First-principles data

At the HSE06+D3(BJ) level, the (112̄0) surface plane of GaAl₂P₂As in P3m1 (3.9 Å film) shows a calculated E_gap of 2.8 eV.
At the DFT-PBEsol level, the (001) surface of Pt2Mo-type VNi2 in Immm (11.3 Å film) shows a γ_surf of 3.1 J/m².
According to vdW-DF-C09, the (101̄0) surface plane of RuRe in R3̄m (3.9 Å film) has a N(E) within ~0.2 eV of E_F of 1.322 states/eV per atom.
According to DFT (LDA), a free-standing 2D crystal of ordered W₀.₅Mo₀.₅O₃ in Pmn2₁ (1 layer) has a hole effective mass (harmonic mean over directions) of 1.158 m₀.